First-principles data

Formula, System, Theory, Distance from Be to O (the nearest O among the neighbors of Be and of its starting site) [Å], Stretching force constant between Be and O (the nearest O among the neighbors of Be and of its starting site) [eV/Å²], Distance from Be to O (the 2nd to 3rd nearest O among the neighbors of Be and of its starting site) [Å], Stretching force constant between Be and O (the 2nd to 3rd nearest O among the neighbors of Be and of its starting site) [eV/Å²], Distance from Be to O (the 4th to 5th nearest O among the neighbors of Be and of its starting site) [Å], Stretching force constant between Be and O (the 4th to 5th nearest O among the neighbors of Be and of its starting site) [eV/Å²]
rutile tin dioxide, "Sn-site Be (BeSn), q = -2, Be displaced from the lattice site after relaxation", DFT-PBEsol, 1.63, 6.1, 1.67, 4.1, 2.53, -1.9